First-principles data

According to MACE-MPA-0 (machine-learned potential), ScFeC2 [Amm2] (+1.6% biaxial strain in the (001) plane) has an energy relative to the unstrained structure of 5.149 meV atom⁻¹ and a mean in-plane stress σ_∥ (positive = tensile) of 4.770 GPa.
According to MACE-MPA-0 (machine-learned potential), ordered Ta0.5Nb0.5Mo [Pmmm] (under biaxial strain of -3% in the (010) plane) has an energy relative to the unstrained structure of 34.02 meV atom⁻¹ and a mean in-plane stress σ_∥ (positive = tensile) of -11.47 GPa.